Q: What does DFT-r2SCAN give for rhombohedral Ca$_{3}$MoO$_{6}$ (R-3)?
A: The ΔH$_{f}$ is -2.95 eV atom⁻¹.